Computed values

Crystal  Space group  Theory  B0 [GPa]  lab value
C2Ga2MnV3  P3m1  r²SCAN  173  -
MgZnPdF6  P-31c  r²SCAN  98  -
Ca2Ag  I4/mcm  r²SCAN  30  -
NiZrTeO6  P-31c  r²SCAN+U  139  -
Rb3PS4  Pnma  r²SCAN+rVV10  21  -
S2Sn  Fd-3m  r²SCAN  45  S2Sn (berndtite, P-3m1): bulk modulus 29 GPa (single crystal, isothermal, linear P-V fit to 5 GPa, static compression)
RuIr4  I4/m  r²SCAN  372  -
La4AuPS2  P2/m  r²SCAN+rVV10  77  -
IrLa4Ni3  Pmm2  r²SCAN  63  -
AuRhY2  Amm2  r²SCAN  96  -
α-CN2Sr  Pnma  r²SCAN  57  -
STa6  P-1  r²SCAN  206  -
CrCuS4Ta  Imma  r²SCAN  102  -
Ga3V5  I-4m2  r²SCAN  171  -
IrO6PtSr2  C2/m  r²SCAN  132  -
Cu5MnSn2  P4/mmm  r²SCAN  114  -
PrTe2Tl  R-3m  r²SCAN+rVV10  34  -
Al5CaPt  P4/mmm  r²SCAN  89  -
L12 NbZn3  Pm-3m  r²SCAN  137  -
C4Cl17Gd10  P-1  r²SCAN+rVV10  29  -
VMn4Ga  C2/m  r²SCAN  90  -
ScMoN2  R-3m  r²SCAN  256  -
Ba2CuSi3  Fddd  r²SCAN  58  -
AuCo4Ti5  P4/mmm  r²SCAN  157  -
ClF6K  R-3  r²SCAN  20  -
CuGeRhRu  F-43m  r²SCAN  235  -
AlAs2KRb2  Ibam  r²SCAN+rVV10  20  -
GaHf5Sn3  P6_3/mcm  r²SCAN  124  -
Sr2Rh5Ge4  Fmmm  r²SCAN  115  -
As2HfMg  R-3m  r²SCAN  85  -
AlCdSbSe  R3m  r²SCAN+rVV10  55  -
K3Ge(OH)S3·H2O  P-1  r²SCAN  19  -